- bare W(110), reaction EtSH → SEt* + H* (dissociative adsorption), 1.13 nm² cell: r²SCAN+rVV10 (remark: not checked against measurements) adsorption energy before reaction (negative if bound) -2.02 eV, reaction energy (from the separated reactants to the product) -3.70 eV
- unpassivated, adsorbate-free Si(001) surface, 2×1, reaction SiH2Cl2(g) → SiHCl2* + H* (dissociative adsorption) at neighbouring atoms of two dimers in one row (bare Si and bare Si), 2.36 nm² cell: rev-vdW-DF2//r²SCAN+rVV10 (remark: not checked against measurements) adsorption energy before reaction (negative if bound) -0.39 eV
- H-terminated Si$_{0.5}$Ge$_{0.5}$(001)-(2×1), pseudomorphically strained to Si (−2.0%), reaction SiCl2(g) + H* → SiHCl2* (insertion in a surface bond) at a surface Si atom, 2.36 nm² cell: rev-vdW-DF2//r²SCAN+rVV10 (remark: not checked against measurements; one random arrangement of the alloy) adsorption energy before reaction (negative if bound) -0.56 eV, reaction energy (from the separated reactants to the product) -1.72 eV
- β-Si3N4(0001) with 6.0 NH2 and 6.0 NH per nm², reaction N-SiH2I* + NH2 → N-SiH2(NH2)* + I (ligand's substitution by a radical; following N-H* + SiH2I2 → N-SiH2I* + HI; the grafted Si is bonded to one NH of the surface), 1.50 nm² cell: r²SCAN+rVV10 (remark: not checked against measurements) adsorption energy before reaction (negative if bound) -0.11 eV, reaction energy (from the separated reactants to the separated products) -0.90 eV, reaction energy (from the separated reactants to the adsorbed products, before desorption) -1.37 eV, desorption energy of the gaseous product 0.47 eV
- SiO$_2$(101) (α-cristobalite, 4.9 single silanols/nm²), reaction O-SiH3* + H → O-SiH2* + H2 (hydrogen abstraction by a radical; following O-H* + SiH3(NiPr2) → O-SiH3* + HNiPr2; the grafted Si is bonded to one O of the surface), 1.63 nm² cell: HSE06-D3(BJ)//r²SCAN+rVV10 (remark: not checked against measurements; no other adsorption site was searched) adsorption energy before reaction (negative if bound) -0.04 eV
- otherwise H-covered 4H-SiC(000-1), reaction H(g) + Cl* → HCl(g) (abstraction by a radical) at a surface C atom, a neighbouring C bears H, 0.98 nm² cell: rev-vdW-DF2//r²SCAN+rVV10 (remark: not checked against measurements) adsorption energy before reaction (negative if bound) -0.05 eV, reaction energy (from the separated reactants to the separated products) -0.91 eV, reaction energy (from the separated reactants to the adsorbed products, before desorption) -1.10 eV, desorption energy of the gaseous product 0.19 eV
- clean Ru(0001) slab, etch step HCl(g) → Cl (on 3 Ru) + H (on 3 Ru) (HCl breaking its H-Cl bond), 1.01 nm² cell: r²SCAN+rVV10 (remark: not checked against measurements) adsorption energy before reaction (negative if bound) -0.46 eV, reaction energy (from the separated reactants to the product) -2.53 eV
- bare α-Al2O3(0001), ligand transfer O* + COCl2 → O-COCl* + Cl*, which hands Cl to a top Al atom (originally bonded to 3 O), 1.37 nm² cell: ωB97M-V//r²SCAN+rVV10 (remark: not checked against measurements) adsorption energy before reaction (negative if bound) -1.00 eV, reaction energy (from the separated reactants to the product) -2.46 eV, reaction energy (from the separated reactants to the product, at the best site found) -2.56 eV
- H-covered Ge(110) surface, apart from the reacting sites, reaction Si2H6(g) → Si2H5* + H* (dissociative adsorption) at two bonded surface atoms (bare Ge and bare Ge), 1.36 nm² cell: RPBE//r²SCAN+rVV10 (remark: not checked against measurements) adsorption energy before reaction (negative if bound) 0.24 eV, reaction energy (from the separated reactants to the product) -0.67 eV
- hydroxylated β-Ga2O3(010), with 5.8 terminal OH and 5.8 bridging OH per nm², reaction O-H* + TiCl4 → O-TiCl3* + HCl (first ligand exchange), 1.37 nm² cell: rev-vdW-DF2//r²SCAN+rVV10 (remark: not checked against measurements) adsorption energy before reaction (negative if bound) -1.50 eV, reaction energy (from the separated reactants to the separated products, at the best site found) -1.06 eV
- clean AlN(11-20), reaction NH3(g) → NH2* + H* (dissociative adsorption; NH2 goes to the Al atom and H to the N atom) at two bonded surface atoms (bare Al and bare N), 1.07 nm² cell: rev-vdW-DF2//r²SCAN+rVV10 (remark: not checked against measurements) adsorption energy before reaction (negative if bound) -1.85 eV, reaction energy (from the separated reactants to the product) -1.45 eV
- H-covered silicon (001) surface with 2×1 periodicity, apart from the reaction site, containing one Sb atom in the nearest like top-layer site not bonded to the reaction site, reaction Ge2H6(g) → GeH3* + GeH3* (dissociative adsorption) at the two atoms of one dimer (bare Si and bare Si), no H on Sb, 2.36 nm² cell: r²SCAN+rVV10 (remark: not checked against measurements) adsorption energy before reaction (negative if bound) -0.55 eV, reaction energy (from the separated reactants to the product) -2.70 eV